Simulation summary

| Crystal | System | Method | Minimum Ru-Al distance [Å] | Minimum Ru-Ni distance [Å] | Δδ_n (normal expansion, relative to clean GB) [Å] |
|---|---|---|---|---|---|
| Ni-site Ru in the Σ5 (310)/[001] symmetric tilt GB of NiAl with the CsCl structure | solute coverage 1.29 atoms/nm² | r²SCAN | 2.57 | 2.92 | 0.03 |